With rev-vdW-DF2 on r²SCAN+rVV10 geometries, we obtain for the reaction Si-CH3 + CH3OH → Si-OCH3 + CH4 of one molecule with one Si-CH3 bond in amorphous Si36N22C28H54 (SiCN:H, [H] = 39 at.%) (for one 1.86 Å bond chosen to give a low-energy product, with 1 H, 2 N and 1 C around the Si under attack and 3 H plus 1 Si around the leaving C, at 105°, 107° and 120° to the bond) (remark: barely checked against measurements; the glass is a bond-switching model; probably about 0.2 eV too low, to judge by coupled cluster on molecules) a transition-state energy (relative to the free gas and the empty glass) of 2.10 eV and an activation barrier (from the molecule's lowest state beside the bond) of 2.42 eV.
Calculations on the etch step (*Si)GeH3 + HCl(g) → *SiH + GeH3Cl(g) (HCl breaking the last Ge-Si back bond) on Si(111) covered by 1 ML H (one per top Si atom) (cell area 1.15 nm²) with ωB97M-V//r²SCAN+rVV10 with a CCSD(T) cluster correction (remark: r2SCAN+rVV10 missed its lab check on barriers) yield an activation barrier (from the adsorbed state) of 1.87 eV, a transition-state energy (relative to the separated reactants) of 1.71 eV, a reverse barrier (from the adsorbed products) of 2.02 eV and an overall barrier (largest rise from any state to a later one, desorption included) of 1.87 eV.
Calculations on niobium digermanide in P6_222, No. 180 (relaxed using the r2SCAN functional) with LAK yield a mean Fermi velocity of 4.27 ×10⁵ m/s.
Calculations on Na_Si in GeSi3 in P-4m2, No. 115 (ordered alloy, Wyckoff 2g, site coordination 2 Si + 2 Ge, d_avg = 2.38 Å) with r2SCAN (remark: this charge state isn't settled) yield a distance from the Na atom to its nearest neighbour, Si (charge 0) of 2.66 Å and a displacement of the Na atom from the lattice site (charge 0) of 0.74 Å.
With PBE0-D3(BJ)//ωB97X-D3(BJ), we obtain for the gas-phase dissociative ionization e⁻ + PEt2 → PEt + C2H5⁺ + 2 e⁻ (remark: not checked against measurements) a thermochemical threshold energy at 0 K of 10.91 eV.
Calculations on a T-phase (P42/nmc) Hf0.5Zr0.5O2 (001) film with 6 layers of metal ions and vacuum on both sides (indexed using lattice parameters 3.6, 3.6 and 5.2 Å, alternating planes of hafnium and zirconium, uptake of 3 H2O per 26 Å² cell on each face) with r²SCAN+rVV10 (remark: not checked against measurements; the film left that phase as it relaxed, and what it became depends on the search) yield a change from the bulk in the spacing between cation layers 1 and 2 (counted from the surface, mean of both faces) of 1.4 %, a change from the bulk in the spacing between cation layers 2 and 3 (counted from the surface, mean of both faces) of 1.2 % and a change from the bulk in the spacing between cation layers 3 and 4 (counted from the surface, mean of both faces) of 0.6 %.
With rev-vdW-DF2, we obtain for B–O bond scission of BO* to B* + O* over Mo(111) (remark: this method missed its lab check) an activation barrier from the adsorbed reactant of 0.88 eV.
With r²SCAN with HSE06 band edges, we obtain for As_O in alpha-quartz germania in P3_121, No. 152 (remark: a further charge may be stable; this method missed its lab check) a highest stable charge of 5 e and a lowest stable charge of -1 e.
With r²SCAN+rVV10 on rev-vdW-DF2 geometries, we obtain for an ordered monolayer of the phosphonic acid C18H39O3P (R-PO(OH)2 → RPO3H* + H*, R = octadecyl, H* on a surface anion) on bare α-Al2O3(0001) (2.56 molecules per nm², 1 per cell) (remark: this kind of calculation missed its lab check; such changes were mostly too negative; protons moved, so the layer isn't quite the equation's product; includes a rearrangement of the surface) a change in work function on coating (the step in the vacuum level, with no band bending) of -0.25 eV.
Calculations on nitrogen substituting for oxygen in amorphous indium gallium zinc oxide (In:Ga:Zn = 1:1:4) with HSE06 (relaxed in HSE06) (remark: a learned potential made the glass; not checked against measurements, and a related check on crystals missed) yield a standard deviation over sites of the effective correlation energy U of 0.61 eV.
With r²SCAN-D4//ωB97X-D3(BJ), we obtain for the gas-phase dissociative electron attachment e⁻ + IrMeF2 → IrF2 + CH3⁻ (remark: not checked against measurements) a thermochemical threshold energy at 0 K of 2.92 eV.
Calculations on boron nitride in F-43m, No. 216 (stretched along [110], otherwise unconstrained) with PBEsol (remark: the same calculation in r2SCAN missed its lab check; in r2SCAN an instability sets in before the peak) yield an ideal tensile strength (first peak of the true stress) of 89.4 GPa.
With r²SCAN ΔSCF on r²SCAN+rVV10 geometries, we obtain for a surface Ru atom (bonded to 6 Al and 4 Ru, and to C and Si of the adsorbate; 0.3 Å above the adsorbate-free surface's top heavy atom) beside reacted SiMe3(NHSiMe3) (split into C5H16NSi2 (on Ru) and CH3 (on Ru)) on clean (110)-oriented RuAl surface (adsorption density 1.00 nm⁻²) (remark: its lab check passed, but had no case like this; other products may be lower) a core-level Ru 3d5/2 binding-energy shift (relative to the substrate's own line) of 0.42 eV, an initial-state part of the Ru 3d5/2 shift (relative to the substrate's own line) of 0.42 eV and a final-state (screening) part of the Ru 3d5/2 shift (relative to the substrate's own line) of 0.00 eV.
Calculations on an inhibitor layer of acetone (bound by acetone → C3H5O* + ½ H2) on clean Ru(0001) (supercell area of 1.57 nm²) with rev-vdW-DF2//r²SCAN+rVV10 (remark: r2SCAN+rVV10 missed its lab check on layers' densities and losses) yield a reaction energy per added molecule (from 0 to 0.6 per nm²) of -1.09 eV, a reaction energy per added molecule (from 0.6 to 1.3 per nm²) of -1.08 eV, a reaction energy per added molecule (from 1.3 to 1.9 per nm²) of -0.92 eV, a reaction energy per added molecule (from 1.9 to 2.5 per nm²) of -0.94 eV, a reaction energy per added molecule (from 2.5 to 3.8 per nm²) of -0.86 eV and a reaction energy per added molecule (from 3.8 to 4.4 per nm²) of -0.50 eV.
With scalar-relativistic PBE0, we obtain for an isolated pair of neutral Si and Ti atoms (lowest electronic state found, relative to the separate atoms) (remark: not checked against measurements) an interaction energy (1 Å apart) of 70.15 eV, an interaction energy (1.1 Å apart) of 43.46 eV, an interaction energy (1.2 Å apart) of 27.13 eV, an interaction energy (1.3 Å apart) of 17.12 eV, an interaction energy (1.4 Å apart) of 10.69 eV and an interaction energy (1.5 Å apart) of 6.171 eV.
Calculations on a free-standing 0.43 nm diameter [111] nanowire of ruthenium monosilicide in Pm-3m, No. 221 (periodic Ru3Si3 cell of 6 atoms, current parallel to the wire, at 300 K) with PBEsol on rescaled r²SCAN geometries (remark: not checked against measurements) yield a ballistic conductance of 2.43 G₀, a ballistic conductance per cross-sectional area of 1.28 ×10¹⁵ S/m², a ratio to the bulk's ballistic conductance per area of 2.81, a ratio to the bulk's conductivity (at the same constant relaxation time) of 1.27 and a share of the ballistic conductance in the majority spin channel of 41 %.
Calculations on the gas-phase ion-pair formation e⁻ + Zr(iPr)(OMe)3 → Zr(OMe)3⁺ + iPr⁻ + e⁻ with r²SCAN-D4//ωB97X-D3(BJ) (remark: not checked against measurements) yield a thermochemical threshold energy at 0 K of 8.69 eV.
With r²SCAN-D4/SMD//B3LYP-D4, we obtain for the aqueous cleavage of the Si-O bond of Si(OH)3-OCH3 (a cluster model of deposited SiO2) by HF2⁻ (3 additional explicit H₂O, etchant at 1 mol L⁻¹, associative reaction path) (remark: this method missed its lab check) a Gibbs energy of the reactant complex relative to the separated reactants (25 °C) of -2.7 kJ/mol, a Gibbs energy of the first transition state relative to the separated reactants (Si-F forms and H transfer, 25 °C) of 37.3 kJ/mol, a Gibbs energy of the first intermediate relative to the separated reactants (adduct, 25 °C) of 15.5 kJ/mol, a Gibbs energy of the second transition state relative to the separated reactants (H transfer, 25 °C) of 38.0 kJ/mol, a Gibbs energy of the second intermediate relative to the separated reactants (adduct, 25 °C) of 10.5 kJ/mol and a Gibbs energy of the third transition state relative to the separated reactants (Si-O breaks, 25 °C) of 12.9 kJ/mol.
With HSE06, we obtain for Br_C in zinc-blende silicon carbide (each chemical potential set to the energy per atom of the pure element) (remark: not checked against measurements) a formation energy with Fermi level in mid gap of 4.92 eV, a most stable charge with Fermi level in mid gap of 3 e, a formation energy with Fermi level at valence band top (charge +3) of 1.58 eV, a formation energy with Fermi level at valence band top (charge +2) of 2.97 eV and a formation energy with Fermi level at valence band top (charge +1) of 4.68 eV.
Calculations on gaseous GeH(OMe)3 (name: trimethoxygermane) with ωB97X-D3(BJ) yield a largest O-Ge-O angle of 112 degrees.
Calculations on the gas-phase reaction ZnMe(OMe) → Zn(OMe) + Me with a collision-limit estimate on PBE0-D3(BJ) (remark: not checked against measurements) yield a log10 of an upper bound on the high-pressure rate constant in s⁻¹ (200 °C) of -15.9, a log10 of an upper bound on the high-pressure rate constant in s⁻¹ (300 °C) of -10.0 and a log10 of an upper bound on the high-pressure rate constant in s⁻¹ (400 °C) of -5.8.
Calculations on a Ga atom (neighbours O at 1.82, 1.87, 1.92 and 2.06 Å; H at 1.71 Å; nearest metal Zn at 2.92 Å; 1.71 Å from the defect) at interstitial H (charge -1; as H on metal; nearest metals Ga at 1.7 Å, Zn at 1.8 Å, Ga at 2.2 Å, Ga at 2.6 Å and In at 3.5 Å) in a-In–Ga–Zn–O with cation ratio In:Ga:Zn = 1:3:6 with r2SCAN (remark: such values missed their lab check; a learned potential made the glass; usually not the lowest form at this charge) yield a quadrupole coupling C_Q of ⁷¹Ga of 13.5 MHz and a field-gradient asymmetry η of 0.84.
Calculations on the gas-phase reaction Al(EtCp)Cl2 → Al(cyclo[C(CH2)CHCHCHCH])Cl2 + CH3 with CCSD(T)//PBE0-D3(BJ) (remark: not checked against measurements) yield a reaction enthalpy at 298 K of 332.9 kJ/mol.
With r2SCAN, we obtain for layered hexagonal (held flat) Al0.75Sc0.25N with Y on 2.08% of the cation sites (stress-free, one quasi-random Al35Sc12YN48 cell) (remark: not checked against measurements) a lattice constant a of 3.415 Å and a lattice constant c of 4.275 Å.
With r2SCAN, we obtain for a Zn_Ga-H_i pair in gallium(III) nitride (charge 0, C3v symmetry, local vibrational mode: the highest of 3, mainly a stretch of N-H) an anharmonic fundamental wavenumber (along this mode alone) of 3387 cm-1, an anharmonic first-overtone wavenumber of 6667 cm-1, an anharmonic fundamental wavenumber (with D in place of H) of 2487 cm-1, an anharmonic H/D wavenumber ratio of 1.362 and an anharmonic change of the wavenumber (from the harmonic one) of -3.5 %.
Calculations on P42/nmc Hf0.5Zr0.5O2 containing 6.25 cation% Y, 6.25 cation% Ga and compensating vacancies on 3.12% of O sites (stress-free, Hf14Zr14Y2Ga2O62 SQS supercell, one configuration) with r2SCAN (remark: the same calculation in r2SCAN+rVV10 missed its lab check) yield an energy relative to the polar Pca21 phase of -20.0 meV per formula unit.
Calculations on V_Ga in monoclinic gallium(III) oxide (q = +1, S = 1, 4-coordinate Ga site, mean Ga–O distance 1.84 Å, near-C1 symmetry) with DD-PBE0 on HSE06 geometries (remark: a lower, rearranged state exists; the state is in doubt) yield a net spin on all the Ga atoms of -0.02 electrons and a net spin on all the O atoms of 2.02 electrons.
With HSE06 on r²SCAN geometries, we obtain for bismuth-doped silicon (Fd-3m) with a substitutional dopant concentration of 7.7×10²⁰ cm⁻³ (1.56 at.%) (neutral dopants in a periodic supercell, undoped r2SCAN lattice parameters, without SOC) (remark: this method missed its lab check) a calculated change in the band gap (undoped host with as many electrons in jellium) of -0.024 eV, an optical effective mass (undoped host with as many electrons in jellium) of 0.351 m_e and a unscreened plasma energy (undoped host with as many electrons in jellium) of 1.75 eV.
Calculations on the reaction RuCp2 → C10H9Ru* + H* (by C-H scission; RuCp2 = bis(cyclopentadienyl)ruthenium) at a full inhibitor layer of butylphosphonic acid (bound by BuPO3H2 → PC4H10O3* + ½ H2; 5.4 per nm²), less one molecule per cell, on bare Cu(111) (1.48 nm² cell) with rev-vdW-DF2//r²SCAN+rVV10 (remark: not checked against measurements; a higher saddle may lie on the way; an unconfirmed saddle; the inhibitors move aside, over an unknown barrier; the reference layer relaxed to a lower form) yield a transition-state energy (relative to the separated reactants) of 3.58 eV, an activation barrier (from the adsorbed state) of 4.00 eV and a shift of the transition-state energy by the inhibitor (inhibited less uninhibited surface, each at its best site) of 3.11 eV.
Calculations on WBe12 in I4/mmm (r2SCAN structure) with HSE06 + Boltzmann transport with a constant mean free path (remark: not checked against measurements) yield a transverse orbital magnetoresistance Δρ/ρ (averaged over three axes, with field times mean free path at 100 T nm) of 3.5 %, a transverse orbital magnetoresistance Δρ/ρ (averaged over three axes, with field times mean free path at 1000 T nm) of 75 %, a longitudinal orbital magnetoresistance Δρ/ρ (averaged over three axes, with field times mean free path at 100 T nm) of 1.5 % and a longitudinal orbital magnetoresistance Δρ/ρ (averaged over three axes, with field times mean free path at 1000 T nm) of 18 %.
Calculations on Ir_C in diamond (carbon) (lowest-energy structure taken separately for each charge) with HSE06 yield a transition level above the valence band top at a hydrostatic volume change of -1.5% (+1/0) of 3.160 eV, a transition level above the valence band top at a hydrostatic volume change of +1.5% (+1/0) of 3.110 eV, a transition level above the valence band top at -2% biaxial strain in the (001) plane in the most favourable orientation (+1/0) of 2.996 eV, a transition level above the valence band top at +2% biaxial strain in the (001) plane in the most favourable orientation (+1/0) of 2.736 eV, a transition level above the valence band top at -1% strain under uniaxial stress along [110] in the most favourable orientation (+1/0) of 3.059 eV and a transition level above the valence band top at +1% strain under uniaxial stress along [110] in the most favourable orientation (+1/0) of 2.997 eV.
Calculations on a surface N atom (bonded to 2 H and Al, and to Al of the adsorbate; donating an H bond to N; level with the adsorbate-free surface's top heavy atom; one of 3 alike) beside intact adsorbed AlCl3 on AlN(0001) with NH3 adsorbed on a quarter of the first-layer Al atoms and NH2 on all the others (adsorption density 1.00 nm⁻²) with HSE06 ΔSCF on r²SCAN+rVV10 geometries (remark: its lab check passed, but had no case like this; the slab has an unscreened polarization field; the slab's own field lowers the top's lines by roughly 0.55 eV against the substrate's) yield a core-level N 1s binding energy (from the vacuum level of the adsorbate-free surface, calibrated to one measured line) of 401.95 eV and a core-level N 1s binding-energy shift (relative to the substrate's own line) of 1.19 eV.